DFT (r2SCAN) predicts that rhombohedral Ti2Ta5 in R-3m (uniaxial [11-20] strain of +1%) has a V/N of 17.8 Å³/atom. DFT (r2SCAN) gives orthorhombic AgIrRh4Ni2Al8 in Imm2 a V/N of 13.3 Å³/atom. HSE06+D3 predicts that monoclinic ZrTi3Se12 in Cm (uniaxial [100] strain of +0.5%) has a theoretical smallest direct gap of 0.885 eV, a ΔE vs. the undeformed cell of 0.104 meV/atom and a uniaxial stress σ (positive in tension) of 0.471 GPa. DFT (r2SCAN) predicts that tetragonal CsRbWO4 in I-4 has a theoretical E_gap of 4.87 eV. DFT (r2SCAN) gives hexagonal Ti2SnN in P63/mmc ((0001) in-plane biaxial strain of -1%) a V/N of 14.4 Å³/atom. PET-OMat-S (machine-learned potential) predicts that trigonal InYAl2N4 in P3m1 ((0001) in-plane biaxial strain of -1.5%) has a V/N of 13.5 Å³/atom. rSCAN predicts that B8 beryllium telluride has a V/N of 19.4 Å³/atom. PBEsol+D3 gives tetragonal CaP2S4 in I4/m a density of electronic states g(E) within roughly 0.2 eV on either side of the Fermi level of 0.265 states/eV per atom. HSE06+D3 gives monoclinic Y2CBrCl in Cm (R3m-type ordering) a theoretical E_gap of 1.66 eV. DFT-PBEsol predicts that orthorhombic VRhCoNi in Pmmm (remark: without LO-TO splitting) has a highest phonon wavenumber at q = 0 (without LO–TO splitting) of 271 cm-1. TPSS gives rhombohedral BeHgZn2Se4 in R3m (uniaxial [0001] strain of +3%) a theoretical smallest direct gap of 0.340 eV. GW (G₀W₀@PBE) gives orthorhombic SiGeO4 in Cmmm a theoretical smallest direct gap of 5.337 eV. LAK predicts that trigonal InBNSb in P3m1 has a density of electronic states g(E) within roughly 0.2 eV on either side of the Fermi level of 0.203 states/eV per atom. PET-OMAD-S (machine-learned potential) gives tetragonal La2Pd3CuSi4 in P-4m2 (remark: without LO-TO splitting) a highest phonon wavenumber at q = 0 (without LO–TO splitting) of 309 cm-1. hybrid DFT (HSE06) predicts that monoclinic RhCoNi2Ag2 in Cm has a density of electronic states g(E) within roughly 0.2 eV on either side of the Fermi level of 0.389 states/eV per atom, a spin polarization ratio near the Fermi energy of -35.67 % and a highest spin moment of any atom of 2.295 μ_B. r2SCAN+SOC gives tetragonal Hf5Zn4Al in P4/mmm an E_form of -0.24 eV per atom.